Calculated properties

Within PBEsol, the (010) facet of Ga₃PtSc₂YGe₂ [Amm2] (t_film = 11.9 Å) is found to have a N(E) within ~0.2 eV of E_F of 0.245 states/eV per atom.
A neutral native Ag interstitial in Ag₂CaSr₂ [P4/mbm] (30-atom cell, chemical potentials of the pure elements) was studied in AM05 (remark: doubtful: it includes the strain energy of another functional's geometry), where its defect formation enthalpy ΔH_f equals 0.53 eV.
CuCl₄ [C2/m] was studied in r²SCAN+D3(BJ), where its largest local magnetic moment (spin contribution) equals 0.536 μB and its median optical transition energy equals 8.412 eV.
Within r²SCAN+rVV10, the (112̄0) facet of KNCO [R3m] (t_film = 10.4 Å) is found to have an E_surf of 0.25 J/m².
Au₃CuNi₁₀Ir₂ [Pmmm] was studied in r2SCAN (remark: doubtful: it includes the strain energy of another functional's geometry), where its heat of formation equals 0.13 eV atom⁻¹.
Within TM, the (110) facet of Au₃Pt [Pmmm] (t_film = 4.6 Å) is found to have a vacuum work function of 5.55 eV.
Within HSE06, La at the Sr position (18-fold site) in In₂Ag₉Sr₃ [C2/m] (1-in-6 replacement) is found to have a substitution energy E_sub of 0.02 eV.
The (010) facet of In₃NAsSb [Cm] (t_film = 4.1 Å) was studied in r2SCAN, where its IP equals 5.32 eV.
The (110) surface of Y5Ag [P4/mmm] (5.0 Å film) was studied in PBEsol, where its E_surf equals 0.99 J/m².
Within r2SCAN, the (001) facet of Al₂AuCa [Cmcm] (t_film = 7.0 Å) is found to have an average nearest-neighbor distance of 2.653 Å, a geometric slab thickness excluding atomic radii of 5.969 Å and a smallest interatomic separation of 2.547 Å.
Sb at the W position in AlWO₄ [C2/m] (1-in-6 replacement) was studied in r2SCAN (remark: doubtful), where its cell spin magnetic moment equals 0.224 μB and its largest local magnetic moment (spin contribution) equals 0.212 μB.
Within r2SCAN, the (110) facet of Rh₂MgSi [Fm3̄m] (t_film = 10.5 Å) is found to have a vacuum work function of 4.38 eV.
ZrCd3 [Pm-3m] was studied in HSE06 (remark: doubtful: it includes the strain energy of another functional's geometry), where its heat of formation equals -0.12 eV atom⁻¹.
Within HSE06, the (112̄0) facet of NiZr₂P₂ [P6₃/mmc] (t_film = 5.6 Å) (remark: doubtful: it includes the strain energy of another functional's geometry) is found to have an E_surf of 2.10 J/m².
Within HSE06, the (112̄0) facet of Zn₂HgS₃ [R3m] (t_film = 5.8 Å) is found to have an E_surf of 0.33 J/m².
V₃BaO₈ [R3̄] was studied in AM05, where its N(E) within ~0.4 eV of E_F equals 0.343 states/eV per atom, its electron spin polarization in an energy window around E_F equals 87.89 % and its largest local magnetic moment (spin contribution) equals 0.820 μB.
Ti2InN [P63/mmc] was studied in HSE06, where its N(E) within ~0.4 eV of E_F equals 0.353 states/eV per atom.
W at the Ta position in FeTa₄P [P4/mcc] (1-in-16 replacement) was studied in PBEsol+DMFT, where its highest long-lived on-site d-electron moment in the paramagnetic (PM) phase equals 0.183 μB and its largest unscreened (instantaneous) d-shell local moment equals 1.732 μB.
Within PET-MAD-S 1.6 (machine-learned potential), the (101̄0) facet of W₇V₂ [P3̄m1] (t_film = 3.8 Å) is found to have an E_surf of 3.58 J/m².
Ge substituting for Ga (site 2 of 2) in ZnGa4Al5 [P-1] (1 in 20) was studied in LDA, where its N(E) within ~0.4 eV of E_F equals 0.365 states/eV per atom.
Within r2SCAN, a neutral vacant Ti site (site 3 of 3) in Ti₂ZrN₃ [P3̄m1] (48-atom simulation cell) is found to have a N(E) within ~0.4 eV of E_F of 0.351 states/eV per atom.
HgCd₄Te₅ [Cm] was studied in PBEsol, where its reciprocal of the direction-averaged inverse hole effective mass equals 0.082 m0, its modulus of rigidity (Hill average) equals 14.16 GPa, its polycrystalline Young's modulus (Hill) equals 38.15 GPa, its Poisson's ratio (Hill) equals 0.347 and its longitudinal wave speed c_L in a polycrystal equals 3.108 km s⁻¹.
Within PBEsol, the (001) facet of PtRhSr₄ [C2/c] (t_film = 8.3 Å) is found to have a N(E) within ~0.2 eV of E_F of 0.545 states/eV per atom.
A neutral P vacancy (site 4 of 5) in In5GaP5Sb [Pmm2] (24-atom cell) was studied in r2SCAN (remark: doubtful), where its cell spin magnetic moment equals 0.482 μB and its largest local magnetic moment (spin contribution) equals 0.053 μB.
Within PBEsol, the (001) facet of dibarium germanate (Ba₂GeO₄) [I4/mmm] (t_film = 12.9 Å) is found to have an EA of 0.94 eV.
Within r²SCAN+D3(BJ), a sheet of Hf4S7Se [Cm] (1 layer) is found to have an IP of 6.48 eV.
Within optB88-vdW, Pt₃Ru₂ [R3̄m] is found to have a N(E) within ~0.2 eV of E_F of 1.051 states/eV per atom.
GdKTe₂ [R3̄m] was studied in r2SCAN, where its largest local magnetic moment (spin contribution) equals 6.783 μB.
Within HSE06, the (101̄0) facet of Cd₂MgSe₃ [P3̄m1] (t_film = 13.7 Å) is found to have an E_surf of 0.52 J/m².
A neutral C-on-Si antisite (site 5 of 5) in Si5C3 [P3m1] (32-atom cell) was studied in PBEsol, where its N(E) within ~0.4 eV of E_F equals 0.155 states/eV per atom.
Within PBEsol, SnY₂S [I4₁/amd] is found to have a heat of formation of -1.41 eV atom⁻¹.
Within optB88-vdW, Pt at the Au position in Sn₃AuBa₂ [Fmmm] (1-in-4 replacement) is found to have a N(E) within ~0.4 eV of E_F of 0.439 states/eV per atom.